Computed values

r²SCAN predicts that NiCuAl3 (space group P3m1, trigonal) has a cell volume per atom of 14.0 Å^3/atom.

r2SCAN+rVV10 predicts that HgWO4 (space group P2/c) has a mass per unit volume of 9.62 g/cm^3, a ΔE vs. competing phases of 14 meV per atom and an E_coh of 5.15 eV per atom. Experiment gives HgWO4 (monoclinic, C2/c) a density of 9.212 g/cm³.

r²SCAN predicts that BaMg3Cd2 (space group P6/mmm, hexagonal) has a cell volume per atom of 27.6 Å^3/atom.

PBE gives Zr2B2C (space group R-3m, rhombohedral) a calculated Eg of 0.00 eV.